| compound | case | functional | remark | standard Gibbs energy change at 25 °C [kJ mol⁻¹] |
|---|---|---|---|---|
| aqueous conversion of [RuO2(C4H4O6)(H2O)] (trigonal bipyramidal, triplet, ligand bound by 1 alcohol O and 1 carboxyl O, protonated at alcohol O and carboxyl O) to [RuO(C4H4O6)(OH)2] (square pyramidal, singlet, ligand bound by 2 alcohol O, protonated at carboxyl O ×2) | balanced by liquid water; ligand, in any protonation state: L-tartrate | ωB97M-V/SMD//B3LYP-D4 with no outer waters | not checked against measurements | -15.4 |
| aqueous conversion of [Ti(C2H8O7P2)(OH)2(H2O)2]²⁺ (octahedral, singlet, ligand bound by 2 phosphoryl O, protonated at alcohol O and phosphoryl O ×4) to [Ti(C2H8O7P2)(OH)2(H2O)3]²⁺ (octahedral, singlet, ligand bound by 1 phosphoryl O, protonated at alcohol O and phosphoryl O ×4) | balanced by liquid water; ligand, in any protonation state: 1-hydroxyethane-1,1-diphosphonate | r²SCAN-D4/SMD//B3LYP-D4 with no outer waters | not checked against measurements | 9.5 |
| the aqueous conversion of [Sb(C6H4O7)(H2O)2]⁻ (roughly square pyramidal, singlet, ligand bound by 1 alcohol O and 2 carboxyl O) to [Sb(C6H5O7)(OH)(H2O)]⁻ (square pyramidal, singlet, ligand bound by 1 alcohol O and 2 carboxyl O, protonated at carboxyl O) | balanced by liquid water; ligand, in any protonation state: citrate | ωB97M-V/SMD//B3LYP-D4 with no outer waters | not checked against measurements | -2.8 |
| aqueous conversion of [CuF(H2O)5]²⁺ (octahedral, triplet) to [CuF(H2O)5]²⁺ (octahedral, singlet) | - | ωB97M-V/SMD//B3LYP-D4 with no outer waters | not checked against measurements | 69.7 |
| aqueous conversion of [Sc(NO3)(OH)(H2O)4]⁺ (distorted pentagonal bipyramidal, singlet, ligand bound by 2 O) to [Sc(NO3)(OH)(H2O)5]⁺ (dodecahedral, singlet, ligand bound by 2 O) | balanced by liquid water; ligand, in any protonation state: nitrate | ωB97M-V/SMD//B3LYP-D4 with no outer waters | not checked against measurements | 15.1 |
| aqueous conversion of [Y(C3H2O4)2(H2O)5]⁻ (square antiprismatic, singlet, ligand bound by 3 carboxyl O) to [Y(C3H2O4)2(H2O)4]⁻ (dodecahedral, singlet, ligand bound by 4 carboxyl O) | balanced by liquid water; ligand, in any protonation state: malonate | ωB97M-V/SMD//B3LYP-D4 with 12 explicit outer waters and a learned potential's vibrations | not checked against measurements; unsure by about 10 kJ/mol | 4.0 |
| aqueous conversion of [ZnBr2(H2O)2] (tetrahedral, singlet) to [ZnBr2(H2O)4] (octahedral, singlet) | mass-balanced with liquid-phase water | LC-ωPBE-D3(BJ)/SMD//B3LYP-D4 with no outer waters | not checked against measurements | 40.7 |
| aqueous conversion of [Mn(C6H4O2)(OH)(H2O)2]⁻ (distorted trigonal bipyramidal, sextet, ligand bound by 2 phenolic O) to [Mn(C6H5O2)(OH)2(H2O)]⁻ (tetrahedral, sextet, ligand bound by 1 phenolic O, protonated at phenolic O) | balanced by liquid water; ligand, in any protonation state: catecholate | ωB97M-V/SMD//B3LYP-D4 with no outer waters | not checked against measurements | 24.3 |
| aqueous conversion of [VO(C2HO4)(C2H2O4)(OH)(H2O)2]⁺ (distorted octahedral, singlet, ligand bound by 2 carboxyl O, protonated at carboxyl O ×3) to [VO(C2HO4)(C2H2O4)(OH)(H2O)]⁺ (octahedral, singlet, ligand bound by 3 carboxyl O, protonated at carboxyl O ×3) | balanced by liquid water; ligand, in any protonation state: oxalate | PBE0-D3(BJ)/SMD//B3LYP-D4 with no outer waters | not checked against measurements | -0.6 |
| aqueous conversion of [Hg(C2O4)(OH)(H2O)]⁻ (seesaw, singlet, ligand bound by 2 carboxyl O) to [Hg(C2O4)(OH)]⁻ (T-shaped, singlet, ligand bound by 2 carboxyl O) | balanced by liquid water; ligand, in any protonation state: oxalate | ωB97M-V/SMD//B3LYP-D4 with 12 explicit outer waters and a learned potential's vibrations | not checked against measurements; unsure by about 10 kJ/mol | 14.0 |
| aqueous conversion of [Ce(C10H13N2O8)(H2O)2] (distorted dodecahedral, doublet, ligand bound by 2 amine N and 4 carboxyl O, protonated at carboxyl O) to [Ce(C10H13N2O8)] (octahedral, doublet, ligand bound by 2 amine N and 4 carboxyl O, protonated at carboxyl O) | balanced by liquid water; ligand, in any protonation state: ethylenediaminetetraacetate | LC-ωPBE-D3(BJ)/SMD//B3LYP-D4 with no outer waters | not checked against measurements | 8.4 |
| aqueous conversion of [NbO(C2H4NO2)(C2H5NO2)(OH)2] (distorted octahedral, singlet, ligand bound by 1 amine N and 2 carboxyl O, protonated at amine N) to [NbO(C2H4NO2)2(OH)] (octahedral, singlet, ligand bound by 2 amine N and 2 carboxyl O) | balanced by liquid water; ligand, in any protonation state: glycinate | r²SCAN-D4/SMD//B3LYP-D4 with no outer waters | not checked against measurements | 14.4 |
| the aqueous conversion of [Cu(C3H5O3)(H2O)2] (distorted T-shaped, singlet, ligand bound by 1 carboxyl O, protonated at alcohol O) to [Cu(C3H5O3)(H2O)] (T-shaped, singlet, ligand bound by 1 alcohol OH and 1 carboxyl O, protonated at coordinated alcohol O) | balanced by liquid water; ligand, in any protonation state: L-lactate | LC-ωPBE-D3(BJ)/SMD//B3LYP-D4 with no outer waters | not checked against measurements | -4.5 |
| aqueous conversion of [Mn(C3H4N2)2(H2O)5]²⁺ (pentagonal bipyramidal, sextet, ligand bound by 2 ring N, protonated at ring N ×2) to [Mn(C3H4N2)2(H2O)3]²⁺ (trigonal bipyramidal, sextet, ligand bound by 2 ring N, protonated at ring N ×2) | balanced by liquid water; ligand, in any protonation state: pyrazole | PBE0-D3(BJ)/SMD//B3LYP-D4 with no outer waters | not checked against measurements | -13.8 |
| the aqueous conversion of [AsO2(HPO4)(OH)]²⁻ (tetrahedral, singlet, ligand bound by 1 phosphoryl O, protonated at phosphoryl O) to [As(PO4)(OH)4]²⁻ (trigonal bipyramidal, singlet, ligand bound by 1 phosphoryl O) | balanced by liquid water; ligand, in any protonation state: phosphate | PBE0-D3(BJ)/SMD//B3LYP-D4 with no outer waters | not checked against measurements | 26.7 |
| aqueous conversion of [Sr(HSO4)(H2O)7]⁺ (square antiprismatic, singlet, ligand bound by 1 sulfuryl O, protonated at sulfuryl O) to [Sr(HSO4)(H2O)6]⁺ (dodecahedral, singlet, ligand bound by 2 sulfuryl O, protonated at sulfuryl O) | balanced by liquid water; ligand, in any protonation state: sulfate | LC-ωPBE-D3(BJ)/SMD//B3LYP-D4 with no outer waters | not checked against measurements | 0.4 |